Within DFT-r2SCAN, Ti₇Zr₅O₂₄ (space group Pc, monoclinic) is found to have a K_0 of 177 GPa.
GeSiSe₃ (space group C2/m, monoclinic) was studied in HSE06+D3, where its enthalpy of formation equals -0.35 eV atom⁻¹.
Within r2SCAN+U+rVV10, Al₂Fe₂Se₅ (space group Cm, monoclinic) is found to have a volume per atom of 22.4 Å³/atom.
Within G0W0 from r2SCAN, Nd(HCO₂)₃ (space group R3m, rhombohedral) (remark: 4f levels left out) is found to have a calculated G₀W₀ quasiparticle band gap of 7.77 eV.
The (001) surface plane of ZnNb₄Si (space group P4/mcc, tetragonal) was studied in DFT-r2SCAN, where its E_surf equals 2.52 J/m2.
CaBiO3 (space group P21/c) was studied in DFT-HSE06, where its calculated band gap equals 1.76 eV.
Within DFT-HSE06, Mo₂LaSbO₉ (space group C2/c, monoclinic) is found to have a calculated band gap of 4.32 eV.
Within r2SCAN+U, Ca2Ni3O8 (space group C2/m) (element: O, face: (1 0 0)) is found to have a formation energy of a surface O vacancy of 0.30 eV.
The (001) surface of ScNi2Ge3 (space group I4/mmm) (no spin) was studied in DFT-r2SCAN, where its E_surf equals 1.22 J/m2.
Rh on V's site in V2O5 (space group C2/m) was studied in r2SCAN+rVV10, against HSE06's band edges, where its donor energy level below the bottom of the conduction band equals 2.12 eV.
Ru4Rh5 (space group R-3m) was studied in DFT-r2SCAN, where its volume per atom equals 13.6 Å³/atom.
The (110) surface of Bi4Ge3O12 (space group I-43d) was studied in DFT-r2SCAN, where its electron affinity E_ea calculated with a semilocal XC functional equals 2.64 eV and its semilocal ionization energy equals 6.82 eV.